formula & case & theory & remark & longitudinal sound speed along c at open circuit [km/s] \\
\hline
wurtzite AlN with Li on 12.5% of the cation sites and Si on 25% of the cation sites & stress-free, one quasi-random Al30Si12Li6N48 cell & DFT (LDA) & - & 10.67 \\
wurtzite AlN co-doped with Ga (12.5% of cation sites) and Lu (12.5% of cation sites) & stress-free, Al$_{36}$Ga$_{6}$Lu$_{6}$N$_{48}$ SQS supercell, one configuration & DFT (r2SCAN) & - & 8.40 \\
wurtzite Al$_{0.67}$Sc$_{0.33}$N with 16.7% B on the cation sublattice & (0001) layer biaxially strained by 0%, one Al$_{24}$Sc$_{16}$B$_{8}$N$_{48}$ quasirandom cell, no configurational averaging & DFT (LDA) & not checked against measurements & 8.30 \\
wurtzite GaN with Zn on 4.17% of the cation sites and Sn on 4.17% of the cation sites & stress-free, one quasi-random Ga44Zn2Sn2N48 cell & DFT (LDA) & not checked against measurements & 7.96 \\
AlN (wurtzite), Si content 6.25% of cation sites, compensating cation vacancies 2.08% of cation sites & (0001) layer biaxially strained by -1%, one Al$_{44}$Si$_{3}$N$_{48}$ quasirandom cell, no configurational averaging & DFT (r2SCAN) & not checked against measurements & 11.31 \\
wurtzite GaN co-doped with Be (25% of cation sites) and Si (25% of cation sites) & stress-free, Ga$_{24}$Be$_{12}$Si$_{12}$N$_{48}$ SQS supercell, one configuration & DFT-PBEsol & not checked against measurements & 9.17 \\
wurtzite ZnO with Se on 4.17% of the anion sites & stress-free, Zn48O46Se2 cell & r2SCAN+rVV10 & not checked against measurements & 6.42 \\
wurtzite AlN co-doped with Mg (8.33% of cation sites) and Zr (8.33% of cation sites) & (0001) layer biaxially strained by -1%, one Al$_{40}$Mg$_{4}$Zr$_{4}$N$_{48}$ quasirandom cell, no configurational averaging & DFT (LDA) & not checked against measurements & 9.86 \\
wurtzite GaN with Ca on 4.17% of the cation sites and Ti on 4.17% of the cation sites & stress-free, one quasi-random Ga44Ca2Ti2N48 cell & DFT (r2SCAN) & not checked against measurements & 7.83 \\
AlN (wurtzite), Zr content 6.25% of cation sites, compensating cation vacancies 2.08% of cation sites & (0001) layer biaxially strained by +1%, one Al$_{44}$Zr$_{3}$N$_{48}$ quasirandom cell, no configurational averaging & DFT (LDA) & not checked against measurements & 9.75 \\
wurtzite Al$_{0.75}$Sc$_{0.25}$N with 16.7% Ga on the cation sublattice & (0001) layer biaxially strained by 0%, one Al$_{28}$Sc$_{12}$Ga$_{8}$N$_{48}$ quasirandom cell, no configurational averaging & DFT (LDA) & not checked against measurements & 8.61 \\
wurtzite ZnO with 50% Mg on the cation sublattice & (0001) layer biaxially strained by +2%, one Zn$_{24}$Mg$_{24}$O$_{48}$ quasirandom cell, no configurational averaging & r2SCAN+rVV10 & not checked against measurements & 6.51 \\
wurtzite AlN co-doped with Li (4.17% of cation sites) and V (4.17% of cation sites) & stress-free, Al$_{44}$Li$_{2}$V$_{2}$N$_{48}$ SQS supercell, one configuration & DFT (r2SCAN) & - & 10.60 \\
Al$_{0.67}$Sc$_{0.33}$N (wurtzite), Ge content 6.25% of cation sites, compensating cation vacancies 2.08% of cation sites & stress-free, Al$_{28}$Sc$_{16}$Ge$_{3}$N$_{48}$ SQS supercell, one configuration & DFT-PBEsol & - & 8.15 \\
wurtzite AlN co-doped with Zn (4.17% of cation sites) and V (2.08% of cation sites) & stress-free, Al$_{45}$Zn$_{2}$VN$_{48}$ SQS supercell, one configuration & DFT-PBEsol & - & 10.38 \\
wurtzite GaN with Zn on 33.3% of the cation sites and Ta on 16.7% of the cation sites & stress-free, one quasi-random Ga24Zn16Ta8N48 cell & DFT-PBEsol & not checked against measurements & 6.03 \\
hexagonal wurtzite Al$_{0.75}$Sc$_{0.25}$N having Be on 12.5% of its cation sites and compensating vacancies on 4.17% of its N sites & stress-free, Al$_{30}$Sc$_{12}$Be$_{6}$N$_{46}$ SQS supercell, one configuration & hybrid DFT (HSE06) & - & 6.15 \\
wurtzite GaN co-doped with Be (25% of cation sites) and Sn (25% of cation sites) & stress-free, Ga$_{24}$Be$_{12}$Sn$_{12}$N$_{48}$ SQS supercell, one configuration & hybrid DFT (HSE06) & not checked against measurements & 7.59 \\
wz-AlN with La on 25% of all cation sites, ordered into alternate cation layers along c & Al$_{36}$La$_{12}$N$_{48}$ supercell, cell shape and volume relaxed to zero stress & DFT-PBEsol & - & 7.69 \\
wurtzite GaN with La on 8.33% of the cation sites & (0001) film at +3% biaxial strain, one quasi-random Ga44La4N48 cell & DFT-PBEsol & not checked against measurements & 7.02 \\
wurtzite GaN with Gd on 16.7% of the cation sites & (0001) film at -3% biaxial strain, one quasi-random Ga40Gd8N48 cell & DFT-PBEsol & not checked against measurements & 6.89 \\
wurtzite ZnO with 33.3% Mg on the cation sublattice & (0001) layer biaxially strained by -3%, one Zn$_{32}$Mg$_{16}$O$_{48}$ quasirandom cell, no configurational averaging & DFT (LDA) & not checked against measurements & 7.59 \\
wurtzite Al0.75Sc0.25N with Gd on 8.33% of the cation sites & stress-free, one quasi-random Al32Sc12Gd4N48 cell & r2SCAN+rVV10 & - & 8.31 \\
wurtzite AlN with 33.3% Y on the cation sublattice & (0001) layer biaxially strained by -1%, one Al$_{32}$Y$_{16}$N$_{48}$ quasirandom cell, no configurational averaging & DFT (r2SCAN) & not checked against measurements & 8.09 \\